Formula, Space group, System, Theory, Result
orthorhombic MnAl6, -, -, r2SCAN, energy cost of the most favourable interchange of two atoms of different species 1.29 eV
hexagonal Nb5Ga4, P63/mcm, (10-11) slab, LDA, specific surface energy 2.39 J/m²